We ran HSE06 on Hf<sub>2</sub>Mg<sub>2</sub>AsP<sub>3</sub> [#6] and found that its density of states within about 0.2 eV of the Fermi level is 0.095 states/eV per atom.
When FePdPt2 [P4/mmm] (+0.75% uniaxial strain along [110]) is calculated with LAK, the density of states within about 0.2 eV of the Fermi level is 0.552 states/eV per atom and the largest spin moment on one atom is 3.571 μB.
When Cu2As [P4/nmm] is calculated with LDA, the density of states within about 0.2 eV of the Fermi level is 0.330 states/eV per atom.
We ran LDA on VNi [P21/m] and found that its density of states within about 0.2 eV of the Fermi level is 1.242 states/eV per atom and its mean Fermi velocity is 2.494 10⁵ m/s.